Simulation summary

Pt4Ni5 [I4/mmm], (100) facet, 7.8 Å film by HSE06 (remark: doubtful: the cells may be in different spin or electronic states, so their differences needn't come from the stated change) -> net spin moment 0.77 μB/atom
LaPt, (110) surface slab, about 13 Å thick, with Gd for the outermost La by PBEsol -> net spin moment 1.19 μB/atom